DFT results

BaCuTiH₆ (F-43m), +1% uniaxial strain along [111] | LDA | near-Fermi-level density of states (DOS, window half-width ≈ 0.2 eV): 0.769 states/eV per atom | spin polarisation in the vicinity of the Fermi level: 95.61 % | maximum local spin moment: 0.813 Bohr magnetons
LaYAl₂ (Fm-3m) | r²SCAN | near-Fermi-level density of states (DOS, window half-width ≈ 0.2 eV): 0.299 states/eV per atom